formula & system & theory & remark & QCC C_Q for In-115 [MHz] \\
\hline
amorphous In-Ga-Zn-O (In:Ga:Zn = 3:2:1) & In atom (bonded to 6 O; 3.23 Å from the defect) at an O vacancy holding two H (charge 0; as two H on metals; the missing O was bonded to 2 In and 1 Ga; nearest metals Ga at 2.0 Å, In at 2.0 Å, In at 2.2 Å, Ga at 3.2 Å and Ga at 3.4 Å) & LAK on r²SCAN geometries & such values missed their lab check, which had only other elements; a learned potential made the glass & -185 \\
a-In-Zn-O (cation ratio In:Zn = 2:1) & In atom (bonded to 5 O; to 6 O without the defect; 2.74 Å from the defect) at an O vacancy holding one H (charge +1; as H on metal; the missing O was bonded to 4 In and 1 Zn; nearest metals Zn at 2.1 Å, In at 2.3 Å, In at 2.3 Å, In at 2.5 Å and In at 2.7 Å) & LAK on r²SCAN geometries & such values missed their lab check, which had only other elements; a learned potential made the glass & 238 \\